## As on the Si site of a Si dangling bond with back bonds to two C and one N, near the interface of nitrided SiO$_2$ on (11-20) 4H-SiC, 0.7 Å into the 4H-SiC from interface 2
HSE06 results
remark: one site in one model; one charge is only metastable; this method missed its lab check
(+1/0) charge transition level above the VBM of 4H-SiC: -0.04 eV
(0/-1) charge transition level above the VBM of 4H-SiC: 4.03 eV
(0/-2) charge transition level above the VBM of 4H-SiC: 3.91 eV
(-1/-2) charge transition level above the VBM of 4H-SiC: 3.80 eV